DFT results

Within LDA, HfSSe (space group P3m1) is found to have a mean atomic volume of 22.1 Å3/atom.
ordered Cd0.6Hg0.4Te (space group R3m) (at 0.5 GPa) was studied in PBE, where its ΔV/V equals -1.382 %.
In3P2As (space group I-4m2) was studied in PBEsol, where its E_form equals -0.19 eV per atom.
Ce3HfO8 (space group P4/mmm) was studied in PBE, where its mass per unit volume equals 7.811 g/cm^3, its nearest-neighbor distance averaged over all atoms equals 2.308 Å, its lattice constant a equals 3.786 Å, its lattice parameter c equals 10.78 Å and its Hf-site bond length averaged over the 8 nearest neighbours equals 2.259 Å.
Within MACE-MPA-0 (machine-learned potential), BaIn2SbP (space group P6_3mc) is found to have a lowest optical phonon frequency at Γ (imaginary shown as negative) of 27.50 cm^-1.
Ti2CrCN2 (space group P-3m1) (-1.5% biaxial strain in the (11-20) plane) was studied in PBEsol, where its mean atomic volume equals 9.0 Å3/atom.
27R-carborundum (space group R3m) (-0.8% uniaxial strain along [1-100]) was studied in GFN1-xTB (tight binding), where its hole eff. mass (directional harmonic avg.) equals 0.930 m_0. As measured, unstrained SiC (phase not stated) has a hole mass of 1 m_e (mean value).
Within WC, an isolated sheet of TiMoSeTe3 (on the lattice of WMoSeTe3) (remark: doubtful) is found to have an E_vac − EF of 5.03 eV.
An isolated sheet of scandium trichloride was studied in LDA+U, where its me* equals 1.68 m_0.
NiAs-type AuSn was studied in r²SCAN, where its E_form equals -0.13 eV per atom. Experimentally, it has a formation enthalpy of -31 kJ/mol (nickel arsenide structure).
Within LDA, ordered Sn0.25Si0.75 (space group P3m1) is found to have a bulk modulus K of 78 GPa.
Within vdW-DF-cx, AuBNBr (space group P3m1) (on the lattice of AuBNCl) (remark: doubtful) is found to have an electronic DOS in a window of about ±0.2 eV centered on the Fermi energy of 0.254 states/eV per atom.